DFT results

formula	space group	functional	remark	mixing energy relative to Cd2V2O7 and Zn2V2O7 in the C2/m structure [meV per atom]
ZnCdV2O7	C2	PBEsol+U	doubtful: it includes the strain energy of another functional's geometry	7.305